DFT results

interstitial H near the Si(001)/Si$_3$N$_4$ interface, 1.3 Å from interface 2 in a-Si$_3$N$_4$, bonded to 1 N for q = +1 and to 1 Si for q = -1; HSE06 (remark: one site in one model; the defect moves or rebonds away from this site); net spin magnetic moment in charge state 0: 1 μ_B; closest-neighbor bond length of the H atom, to another H, charge state 0: 0.757 angstrom; atomic charge of H in the intrinsic atomic orbital basis, charge state 0: 0.04 e; largest Hirshfeld atomic magnetic moment, on Si, in charge state 0: 0.46 μ_B
decomposition of MoO$_2$N* to MoO$_2$* + N* on the Mo/N-terminated (001) surface of β-Mo$_2$N; harmonic transition-state theory on r2SCAN+rVV10//rev-vdW-DF2 (remark: the same calculation in rev-vdW-DF2 missed its lab check on barriers); log10 of the forward rate coefficient in s⁻¹ at 200 °C: 3.6; log10 of the forward rate coefficient in s⁻¹ at 300 °C: 5.3; log10 of the forward rate coefficient in s⁻¹ at 400 °C: 6.4; log10 of the site-normalized backward rate constant in s⁻¹ at unit coverages, 300 °C: 1.5
gas-phase reaction HfI4 + SiH(OSiH3)3 → Hf(Si(OSiH3)3)I3 + HI, second reactant: a molecular model of a hydride; surface modeled: silica; ωB97X-D3(BJ) (remark: the new group bends back onto the metal, which a surface may not allow); 298 K reaction entropy at 1 bar: -30.6 J/(mol K); vibrational zero-point term in Δ$_r$H: -8.2 kJ mol⁻¹
dried a-SiO$_2$ slab with a free OH coverage of 1.4 nm⁻² and strained Si exposed at the surface, surface O atom (bonded to 3 Si; 3.7 Å below the adsorbate-free surface's top heavy atom) beside reacted SiHCl3 (split into Cl3Si (on O) and H (on Si)), at a coverage of 0.69/nm²; r2SCAN+rVV10 (remark: one small patch, and a learned potential made the glass; the surface is metastable, as it has a lower form; other products may be lower); smallest bonded O–Si distance: 1.71 angstrom; longest O–Si bond length: 2.02 angstrom